When the recoil ejection of H from the surface of amorphous SiO2 with 1.4 free OH per nm² (kick along the outward normal to the H atom, which has 1 H-O bond to the surface and is outermost, 1.45 nm² cell at 0 K) is calculated with r2SCAN molecular dynamics (remark: not checked against measurements; a learned potential made the glass), the outward kinetic energy left to the H once it has escaped (estimated after a recoil of 7.391 eV) is 0.27 eV and the outward kinetic energy left to the H once it has escaped (estimated after a recoil of 7.797 eV) is 0.80 eV.
When the recoil ejection of H from the surface of HF-treated Si(111) (starting termination of one H per top Si, uptake of 2.6 HF per nm²) (H knocked outward at 0° to the surface normal, starting 1.44 Å below the highest atom, 1 H-Si bond to the substrate, 1.15 nm² supercell at 0 K) is calculated with r2SCAN molecular dynamics (remark: not checked against measurements), the outward kinetic energy left to the H once it has escaped (estimated after a recoil of 3.88 eV) is 0.11 eV and the outward kinetic energy left to the H once it has escaped (estimated after a recoil of 5.386 eV) is 1.67 eV.